Computed values

When interstitial H in amorphous In-Ga-Zn oxide (In:Ga:Zn = 1:2:1) (171-atom sample no. 1) is calculated with HSE06 + transition-state theory with r2SCAN prefactors (remark: a learned potential made the glass; the activation energy is too high, to judge by measurements), the log10 of the diffusion pre-exponential factor D0 in cm²/s, charge state +1, 100 to 400 °C is -1.2.
We ran HSE06 + transition-state theory with r2SCAN prefactors on hydrogen interstitial (H_i) in a-In-Ga-Zn-O with In:Ga:Zn = 3:1:1 (N = 168 atoms, sample 5) (remark: a learned potential made the glass; the activation energy is too high, to judge by measurements) and found that its log10 of the diffusion pre-exponential factor D0 in cm²/s, charge state +1, 100 to 400 °C is -1.1.
When hydrogen interstitial (H_i) in a-In-Ga-Zn-O with In:Ga:Zn = 3:1:2 (N = 168 atoms, sample 5) is calculated with r2SCAN + transition-state theory (remark: a learned potential made the glass; the activation energy is too high, to judge by measurements), the log10 of the diffusion pre-exponential factor D0 in cm²/s, charge state +1, 100 to 400 °C is -2.1.
When interstitial H in amorphous In-Ga-Zn oxide (In:Ga:Zn = 1:3:2) (168-atom sample no. 4) is calculated with HISS + transition-state theory with r2SCAN prefactors (remark: a learned potential made the glass; the activation energy is too high, to judge by measurements), the log10 of the diffusion pre-exponential factor D0 in cm²/s, charge state +1, 100 to 400 °C is -1.2.
When interstitial H in amorphous In-Ga-Zn oxide (In:Ga:Zn = 4:1:1) (174-atom sample no. 6) is calculated with DD-PBE0 + transition-state theory with r2SCAN prefactors (remark: a learned potential made the glass; the activation energy is too high, to judge by measurements), the log10 of the diffusion pre-exponential factor D0 in cm²/s, charge state +1, 100 to 400 °C is 0.5.
When V_O defect in amorphous In-Ga oxide, In/Ga = 3/1 (N = 180 atoms, sample 2) is calculated with HISS + transition-state theory with r2SCAN prefactors (remark: a learned potential made the glass; not checked against measurements), the log10 of the diffusion pre-exponential factor D0 in cm²/s, charge state +2, 100 to 400 °C is -0.2.
When H interstitial in amorphous In₂O₃ (N = 180 atoms, sample 2) is calculated with HSE06 + transition-state theory with r2SCAN prefactors (remark: a learned potential made the glass; the activation energy is too high, to judge by measurements), the log10 of the diffusion pre-exponential factor D0 in cm²/s, charge state +1, 100 to 400 °C is -1.3.
When hydrogen interstitial (H_i) in a-In-Ga-Zn-O with In:Ga:Zn = 4:2:3 (N = 168 atoms, sample 1) is calculated with r2SCAN + transition-state theory (remark: a learned potential made the glass; the activation energy is too high, to judge by measurements), the log10 of the diffusion pre-exponential factor D0 in cm²/s, charge state +1, 100 to 400 °C is -1.0.